MS1 run on cubic ordered Ta0.5Nb0.5W in Fm-3m, no. 225 finished: DOS within ~0.2 eV of EF = 0.677 states/eV per atom, average electron speed at the Fermi level = 7.254 10⁵ m/s
HSE06 run on monoclinic Mn2Zn5 (1 1 0) surface in C2/c, no. 15, film thickness 8.6 Å (remark: not the ground state) finished: DOS within ~0.2 eV of EF = 0.328 states/eV per atom, maximum spin magnetic moment on a single atom = 4.372 μB
r2SCAN+rVV10 run on cubic Al2OSc6 (1 1 1) surface in Fm-3m, no. 225, film thickness 10.1 Å finished: DOS within ~0.2 eV of EF = 1.177 states/eV per atom
PBEsol run on tetragonal BaPRuZn in P4/nmm, no. 129 finished: DOS within ~0.2 eV of EF = 0.475 states/eV per atom, single-crystal elastic constant C11 = 113.5 GPa, single-crystal elastic constant C12 = 48.64 GPa, single-crystal elastic constant C13 = 29.63 GPa, single-crystal elastic constant C33 = 61.05 GPa, single-crystal elastic constant C44 = -4.01 GPa
r2SCAN+D3(BJ) run on rhombohedral AgCu4Pt2 (11-20) surface in R3m, no. 160, film thickness 6.7 Å finished: DOS within ~0.2 eV of EF = 0.486 states/eV per atom
PBEsol run on orthorhombic Mo8TaTi3 (0 0 1) surface in Immm, no. 71, film thickness 4.8 Å finished: DOS within ~0.2 eV of EF = 1.596 states/eV per atom
PBEsol run on hexagonal AsAuC2Ti4 (11-20) surface in P-6m2, no. 187, film thickness 6.2 Å finished: DOS within ~0.2 eV of EF = 0.653 states/eV per atom
r2SCAN+D3(BJ) run on tetragonal TiV (0 0 1) surface in P4/nmm, no. 129, film thickness 19.3 Å finished: DOS within ~0.2 eV of EF = 1.510 states/eV per atom
vdW-DF3-opt2 run on tetragonal In5N2P2Sb (1 0 0) surface in I-4m2, no. 119, film thickness 7.8 Å finished: DOS within ~0.2 eV of EF = 0.111 states/eV per atom
HSE06 run on Ag4Zn5 in I4/mmm finished: DOS within ~0.2 eV of EF = 0.210 states/eV per atom
LDA run on hexagonal AlPt2Y (10-10) surface in P63/mmc, no. 194, film thickness 3.7 Å finished: DOS within ~0.2 eV of EF = 0.550 states/eV per atom
TASK run on tetragonal Ge2NdRu2 (1 0 0) surface in I4/mmm, no. 139, film thickness 8.4 Å finished: DOS within ~0.2 eV of EF = 0.734 states/eV per atom